Calculated properties

Q: What does GGA-PBEsol give for Sc7MoN8 (space group Cmmm)?
A: The mass per unit volume is 5.02 g/cm^3, the energy relative to the most stable decomposition products is 1 meV per atom and the D(E$_{F}$) is 0.19 per eV per atom.

Task: estimate the r2SCAN+U result for MnSn(BO$_{3}$)$_{2}$ (space group R-3, no. 148).
Answer: bulk modulus 153 GPa

Q: What does r2SCANh give for Mg$_{2}$Ti$_{3}$O$_{8}$ (space group P6$_{3}$mc, no. 186)?
A: The calculated minimum direct energy gap is 4.22 eV, the mass per unit volume is 3.79 g/cm^3 and the energy relative to the most stable decomposition products is 50 meV per atom.

Q: What does HSE06 hybrid DFT give for Ge$_{3}$P$_{7}$Se$_{3}$ (space group P2$_{1}$, no. 4)?
A: The calculated minimum direct energy gap is 0.83 eV.

Task: estimate the r2SCAN meta-GGA result for In$_{2}$TiSe$_{5}$ (space group C2/m, no. 12).
Answer: bulk modulus 37 GPa

Task: estimate the r2SCAN+rVV10 result for Ti$_{3}$Sn (space group Pm-3m, no. 221).
Answer: maximum atomic magnetic moment μ$_{max}$ 1.05 μ_B, magnetization 0.63 T, magnitude of the spin polarization at the Fermi level 53 % and lowest energy among non-FM spin configurations, referenced to FM 12 meV per magnetic atom

Task: estimate the r2SCAN meta-GGA result for ZnAl$_{2}$TiN$_{4}$ (space group Pc, no. 7).
Answer: high-frequency dielectric constant 5.59, min ω$_{opt}$(Γ) 146 1/cm, maximum phonon frequency ω$_{max}$ at Γ (with NAC) 859 1/cm and average polar-mode frequency ⟨ω⟩ 478 1/cm

Task: estimate the r2SCAN+U result for the (121) surface of Mn3Ta2O8 (space group I41/a).
Answer: valence band maximum below the vacuum level 5.05 eV

Task: estimate the r2SCAN meta-GGA result for Na$_{2}$AgAl$_{4}$Si$_{2}$ (space group I4/mmm, no. 139).
Answer: mass per unit volume 2.96 g/cm^3, energy relative to the most stable decomposition products 7 meV per atom, cohesive energy 3.29 eV atom⁻¹ and D(E$_{F}$) 0.10 per eV per atom

Q: What does G0W0@r2SCAN give for Ga2GeAs (space group P-4m2)?
A: The inelastic lifetime τ of 2 eV electrons in the G0W0 approximation is 23.1 fs, the electron IMFP at 2 eV (G0W0) is 14.1 nm, the electron IMFP at 5 eV (G0W0) is 2.2 nm, the inelastic lifetime τ of 2 eV holes in the G0W0 approximation is 4.1 fs and the hole IMFP at 2 eV (G0W0) is 2.4 nm.

Task: estimate the r2SCAN meta-GGA result for La$_{3}$Ti$_{2}$Ge$_{4}$N$_{11}$ (space group Pc, no. 7).
Answer: formation energy from the elements -1.01 eV atom⁻¹

Q: What does phonons at Γ and the response to a field (r2SCAN+rVV10) give for BaPdS2 (space group Cmcm)?
A: The static permittivity entered in the AMSET transport calculation is 20.3 and the effective POP energy is 17 meV.

Q: What does r2SCAN+rVV10 give for V$_{7}$SbO$_{20}$ (space group P1, no. 1)?
A: The average volume per atom is 12.6 A^3/atom.

Q: What does r2SCAN+U give for NaFe2V3O8 (space group P43212)?
A: The average volume per atom is 10.8 A^3/atom.

Q: What does r2SCAN with the gap of HSE06, with independent particles give for PbBi$_{4}$Ta$_{2}$O$_{11}$Te (space group Pmc2$_{1}$, no. 26)?
A: The imaginary part of the film's refractive index at 248 nm is 1.44 and the film refractive index at 248 nm is 2.78.

Q: What does r2SCAN meta-GGA give for GaO (gallium(II) oxide) (space group Pnnm, no. 58) (temperature: 300)?
A: The c-axis κ$_{lat}$ at 300 K from first-principles Boltzmann transport (r²SCAN) is 29.48 W/mK.